Simulation summary

We ran DFT (r2SCAN) on ThNi$_{2}$Si$_{2}$ [P4/nmm, no. 129] and found that its B$_{0}$ is 162 GPa.

When Sr$_{3}$Mg$_{2}$CdZn$_{3}$Sb$_{6}$ [Pnma, no. 62] is calculated with DFT (r2SCAN), the density is 5.23 g cm⁻³, the signed distance to the hull of all other phases (positive above) is 77 meV/atom and the cohesive energy (E$_{coh}$) is 2.62 eV atom⁻¹.

When Ni$_{3}$ZnGa$_{2}$ [P6/mmm, no. 191] (spin-orbit: if heavy) is calculated with DFT (r2SCAN), the electrical resistivity of a square nanowire 8 nm wide at room temperature (r2SCAN, with any SOC correction) is 9.1 μΩ·cm.

We ran r2SCANh on YMg$_{5}$Al$_{9}$C$_{10}$ [P1, no. 1] and found that its static ε$_{r}$ is 22.3.

When Sc2MoTc3 [P63/mmc] is calculated with DFT (r2SCAN), the cell volume per atom is 17.1 Å³ per atom.

We ran anisotropic Eliashberg theory in r2SCAN on VMo$_{2}$C$_{2}$ [R$\bar{3}$m, no. 166] and found that its anisotropic Migdal–Eliashberg critical temperature T$_{c}$ (r²SCAN, SOC-corrected where applicable) is 6.7 K.

When Mg$_{2}$Ga$_{4}$Sn [I4/mmm, no. 139] is calculated with DFT (r2SCAN), the B$_{0}$ is 58 GPa.

When CuSc$_{2}$Te$_{4}$(211) surface [Fd$\bar{3}$m, no. 227] is calculated with DFT (r2SCAN) (remark: perhaps lowered by a distortion), the surface energy γ is 0.49 J m⁻².

When the (201) surface of ZnCoS2 [P-4m2] is calculated with DFT (r2SCAN) (remark: may be polar), the surface energy γ is 0.79 J m⁻².

Experimentally, HfO2 (phase not stated) has a density of 10.2 g/cm³. When rutile hafnia is calculated with DFT (PBEsol), the density is 9.33 g cm⁻³ and the signed distance to the hull of all other phases (positive above) is 57 meV/atom.

We ran r2SCAN+U on AcMoO$_{3}$ [Pnma, no. 62] and found that its theoretical bandgap energy is 3.30 eV.

When the (001) surface of AgCdAuGeTe4 [I-4] is calculated with DFT (r2SCAN), the surface energy γ is 0.28 J m⁻².

We ran DFT (r2SCAN) on Be$_{3}$GePN$_{5}$ [P2$_{1}$, no. 4] and found that its enthalpy of formation is -1.00 eV atom⁻¹.

We ran DFT (r2SCAN) on PdGeO4 [P2/m] and found that its direction-averaged CLTE at room temperature (full QHA with r2SCAN) is 6.5 ppm/K and its percentage of the positive CTE contribution offset by negative-Grüneisen modes at room temperature (r2SCAN) is 0.00 %.

When holmium chromite [Pnma, no. 62] is calculated with PBEsol+U, of the electrons alone, at long wavelengths, the optical anisotropy Δn is 0.051 and the refractive index n is 2.334.

We ran HSE06+D3 on IOF5 [I4] and found that its cell volume per atom is 17.0 Å³ per atom.